Calculated properties

Within r2SCAN+U+rVV10, Hg2Co12Si16O41Cl8 [Cm] (remark: the magnetic order is undecided) is found to have a maximum atomic magnetic moment μ_max of 2.60 Bohr magnetons, a μ0M of 0.39 T and an energy of the lowest non-ferromagnetic order relative to the ferromagnetic state of 0.0 meV per magnetic atom.
Within r2SCAN+rVV10, MnBeZn₄In₁₂Sn₆Sb₂₄ [P1, #1] is found to have a maximum atomic magnetic moment μ_max of 4.25 Bohr magnetons, a μ0M of 0.00 T and an energy of the lowest non-ferromagnetic order relative to the ferromagnetic state of -4 meV per magnetic atom.